Calculated properties

MS1 predicts that intermetallic HfAuCuIn (F4̄3m) has a volume of 17.4 Å³/atom.

PBEsol predicts that CsRbK₂ZnSb₂ (R3m) has a formation energy of -0.40 eV/atom.

optPBE-vdW predicts that Cu₂TeBr₆ (R3̄) has a formation energy of -0.59 eV/atom.

r²SCAN+rVV10 gives Zr₃TeSe₂ (R32) a volume of 21.3 Å³/atom.

LDA predicts that Bi4Se3O4 (Amm2) has a formation energy of -1.02 eV/atom.

CAM-B3LYP gives CaVZnF₆ (calcium vanadium zinc fluoride) (P312) (+1.2% isotropic strain within the (0001) plane) a calculated band gap of 6.22 eV.

PBEsol+DMFT gives intermetallic BaRh₂In (R3̄m) a largest lasting moment of a d shell in the paramagnet of 0.112 μB, a largest instantaneous moment of a d shell of 1.133 μB and a mass enhancement of the quasiparticles of 1.210.

BLYP+D3 predicts that Sr₂LuBiO₆ (strontium lutetium bismuth oxide) (Fm3̄m) has a highest zone-centre vibration of the computed cell of 699.4 cm⁻¹.

r2SCAN gives RuRh4Al5 (P4/m) a density of 8.161 g/cm³, a mean distance to the nearest neighbour of 2.558 Å, a lattice constant a of 6.645 Å, a lattice constant c of 2.984 Å and a mean distance from the Ru site to its 8 nearest neighbours of 2.548 Å.

DSH gives Cs₃TaO₂S₂ (Imm2) (at 1 GPa) a calculated smallest direct gap of 5.738 eV.

HSE06 gives ordered Al₀.₂₅In₀.₇₅N (Pm3̄m) a volume of 11.6 Å³/atom.

RPA@r²SCAN predicts that TaNbTiN₃ (tantalum niobium titanium nitride) (Amm2) (remark: doubtful: it includes the strain energy of another functional's geometry) has a formation energy of -1.28 eV/atom.

AM05 gives KScC2O6 (R-3) a calculated band gap of 3.75 eV.

r2SCAN gives Li2BaSrSb2 (P-3m1) a density of 4.437 g/cm³, a mean distance to the nearest neighbour of 3.053 Å, a lattice constant a of 4.866 Å, a lattice constant c of 8.804 Å and a mean distance from the Sb site to its 3 nearest neighbours of 2.811 Å.

SG4 gives intermetallic YScAg₄ (C2/m) a formation energy of -0.31 eV/atom.

HSE06 predicts that Cu₂ZnGeS₃Te (Cm) has a lowest optical phonon at the zone centre (negative if imaginary) of 71.68 cm⁻¹.

r2SCAN gives La₂SbO₂ (I4/mmm) a volume of 23.1 Å³/atom.

r2SCAN predicts that AlIn₃NP₃ (Cm) has a lattice constant a of 12.84 Å, a lattice constant b of 3.949 Å, a lattice constant c of 6.840 Å, a density of 4.661 g/cm³, a mean distance to the nearest neighbour of 2.257 Å and a β of the conventional cell of 100.7 °.

r2SCAN gives CsKBe2Br6 (Cm) (+0.75% biaxial strain in the (100) plane) a lattice constant a of 14.08 Å, a lattice constant b of 7.477 Å, a lattice constant c of 6.214 Å, a density of 3.398 g/cm³, a mean distance to the nearest neighbour of 2.434 Å and a shortest distance from Br to its first shell of neighbours of 2.150 Å.

HSE06 gives MgLaNO (Pmc2₁) a formation energy of -2.02 eV/atom.

HSE06 predicts that LiAsN₂ (I4̄2d) has a volume of 10.8 Å³/atom.

PET-OMat-S+D3(BJ) (machine-learned potential) predicts that OsAsSb (Pmn2₁) has a lowest optical phonon at the zone centre (negative if imaginary) of 101.9 cm⁻¹, a mean lattice thermal conductivity at 300 K of 25.64 W/(m K) and a mean lattice thermal conductivity at 300 K with a single isotope of each element of 26.13 W/(m K).

PBEsol gives YCrF6 (Fm-3m) (on the lattice of YTiF6) a net magnetic moment of 0.38 μB/atom.

PBEsol gives Ti₆C₃N₂ (C2/m) a bulk modulus of 232 GPa.

optB88-vdW predicts that Ba2PbF6 (Immm) has a bulk modulus of 75 GPa.

AM05 gives SrHfSe3 (P-1) (remark: doubtful) a mean electron effective mass of 0.32 m_e.

r2SCAN predicts that GaInNAs (Pmn2₁) (-3% isotropic strain within the (001) plane) (remark: without LO-TO splitting) has a highest zone-center phonon frequency of 587 cm-1.

HSE06 predicts that Ca₂Au₃Si (calcium gold silicide) (R3̄m) has a volume of 20.3 Å³/atom.

r2SCAN predicts that InAlGe2 (P4/mmm) has a lowest optical phonon at the zone centre (negative if imaginary) of 23.66 cm⁻¹.

MACE-MPA-0 (machine-learned potential) gives intermetallic Ca₂La₄Co₃Ni (Cm) (remark: doubtful: it relaxed to a cell whose proportions differ from the given one's by over 8%) a formation energy of -0.10 eV/atom.

RS-DDH gives SrPbS2O8 (P-3m1) a calculated smallest direct gap of 7.351 eV.

PBEsol predicts that BaZn₂AlGe (barium zinc aluminum germanide) (Fmm2) has a volume of 21.3 Å³/atom.